{"compound": "Ba3CeRe2N8", "space_group": "P-3m1", "method": "DFT-r2SCAN", "electrons per atom (filled shells, Ba 5p)": 5.9, "band centre from the valence band top (filled shells, Ba 5p) [eV]": -11.78, "electrons per atom (filled shells, Ce 5d)": 1.7, "band centre from the valence band top (filled shells, Ce 5d) [eV]": -2.92, "electrons per atom (filled shells, Ce 4f)": 1.0, "band centre from the valence band top (filled shells, Ce 4f) [eV]": -1.33}
{"compound": "Sc5GaGe2", "space_group": "I4/mcm", "method": "DFT-r2SCAN", "electrons per atom (filled shells, Ge 4s)": 1.4, "band centre from the Fermi level (filled shells, Ge 4s) [eV]": -8.84, "electrons per atom (filled shells, Ge 4p)": 3.3, "band centre from the Fermi level (filled shells, Ge 4p) [eV]": -2.68}